Calculated properties

r2SCAN+rVV10 gives P-6m2 WC(10-11) on Cmcm Pd3S(111) a work of separation of 4.11 J/m², a shortest distance across of 2.05 Å and a contact potential of -0.552 eV.
r2SCAN+rVV10 gives Bi (01-15)/BaHCl (001) (remark: this method failed a lab check: work of separation) a work of separation of 0.236 J/m².
r2SCAN+rVV10 with HSE06 band edges gives Bi (0001) bonded to AlF3 (01−12) (rhombohedral trifluoride structure) an electron barrier of 2.11 eV.
DFT (r2SCAN) predicts that Ni2As [Cmc21] has a bulk modulus of 168 GPa.
r2SCAN+rVV10 with HSE06 band edges gives a Cu (110) contact to Rb2PtS2 (011), fit 2 (remark: this method failed a lab check: a barrier's change between two metals on one substrate) an electron barrier of 0.581 eV and a hole barrier of 1.83 eV.
r2SCAN+rVV10 predicts that P63/mmc Nb2AlC(0001) on R-3c Cr2O3(0001) has a shortest distance across of 2.20 Å and an interface dipole of 2.12 eV.
r2SCAN+rVV10 with HSE06 band edges gives InP (110) with a Li3NbO4 (110) overlayer a valence offset (film less substrate) of -2.63 eV and a conduction offset (film less substrate) of 1.47 eV.
r2SCAN+rVV10 with HSE06 band edges predicts that the PbI2/MoSi2N4 vdW heterojunction has an electron barrier from the lower sheet into the upper of -0.676 eV.
DFT (r2SCAN) predicts that Zr6Ti4Al3Sb3 [P-62m] has a volume of 20 Å³/atom.
r2SCAN+rVV10 with HSE06 band edges predicts that Sb2S3 (100) with a SrN2O6 (110) overlayer has a valence offset (film less substrate) of -2.75 eV and a conduction offset (film less substrate) of 1.24 eV.
r2SCAN+rVV10 predicts that P-3c1 Mg4Ta2O9(0001) on R-3m Sb2Te3(0001) has a work of separation of 0.397 J/m², a shortest distance across of 3.05 Å and an interface dipole of -0.0585 eV.
r2SCAN+rVV10 with HSE06 band edges predicts that Fm-3m MgO(100) on Fm-3m NaBr(100) has a valence offset (film less substrate) of 1.07 eV and a conduction offset (film less substrate) of 2.42 eV.